Computed values

Formula  Functional  Closest Al separation at the diffusion saddle point (lowest-barrier hop) [Å]  h_TS of the easiest hop (zero at the clean surface's outermost atom) [Å]  abs(m_s) of the adatom from Hirshfeld partitioning, saddle point of the lowest-barrier hop [μ_B]
C_1 on Al(100)  r²SCAN+rVV10  1.91  -0.58  0.00